Simulation summary

Formula  Symmetry  System  Method  Remark  Result
Nb4SSe7  P3m1, no. 156  -  DFT-LDA  doubtful  density of states N(E) averaged over approximately EF ± 0.4 eV 0.700 states/eV per atom
Sc4Co7Ge6  Im-3m, no. 229  -0.8% [111] uniaxial strain  rev-vdW-DF2  -  density of states N(E) averaged over approximately EF ± 0.4 eV 0.574 states/eV per atom
Cu3Zn3OS5  P3m1, no. 156  -  DFT-LDA  -  density of states N(E) averaged over approximately EF ± 0.4 eV 0.229 states/eV per atom
Hf3Zr3CN5  Cm  +1% uniaxial strain along [100]  GGA-PBE  -  density of states N(E) averaged over approximately EF ± 0.4 eV 0.263 states/eV per atom; E_strained − E_unstrained 1.363 meV per atom; uniaxial stress (+ tensile, − compressive) 3.618 GPa